compound; symmetry; method; mean atomic volume [Å³ per atom]
trigonal C3Er6Te2; P-3m1, No. 164; r²SCAN; 21.7
Ca2CuO2Cl; R-3m; optB86b-vdW; 17.9